MACE-MPA-0 (machine-learned potential) run on CrTiHfN3 in P3m1, no. 156, neutral missing hafnium atom, supercell size: 24 atoms, reference: pure elements (remark: not the ground state) finished: defect formation energy = 2.84 eV
DFT-r2SCAN run on Mg4YCu in Cmmm, no. 65, calcium-for-magnesium substitution (site 6 of 6), 1 of 32 replaced finished: a-axis lattice constant = 13.54 Å, b-axis lattice constant = 20.26 Å, unit-cell edge length c = 3.911 Å, average distance from the dopant site to its 12 nearest neighbors = 3.325 Å, atomic volume change ΔΩ/Ω0 = 1.516 %
DFT-r2SCAN run on BeCdSe2 in Pna21, (100) surface, 6.7 Å film finished: electron affinity χ = 3.63 eV
r2SCAN-L run on Tl2Fe3S4 in C2/m, no. 12 finished: density of states N(E) averaged over approximately EF ± 0.4 eV = 0.765 states/eV per atom
r2SCAN+rVV10 run on Cs2NaFeBr6 in I4/mmm, Ra substituting for Cs, 1 in 6 (remark: not the ground state) finished: net spin magnetic moment per cell = 14 Bohr magnetons, largest atomic spin magnetic moment = 3.977 Bohr magnetons
PET-OMat-S (machine-learned potential) run on SrAlNbO5 in C2/c, no. 15, neutral missing aluminum atom, supercell size: 32 atoms, reference: pure elements finished: defect formation energy = 11.36 eV
DFT-HSE06 run on MgTiTa2O8 in C2, no. 5 finished: computed largest gap near EF = 4.580 eV, computed E_LUMO − E_HOMO = 4.580 eV
SOGGA run on Ca2Zn3Al (010) in Cm, no. 8, film thickness 8.9 Å finished: density of states N(E) averaged over approximately EF ± 0.2 eV = 0.634 states/eV per atom